Formula; Space group; System; Method; Longest distance from Mo to its first shell of neighbours [Å]; Strain normal to the (010) plane [%]
AlMo₅; Cmmm, #65; ε_biax = +0.75% in the (010) plane; r²SCAN; 3.259; -0.711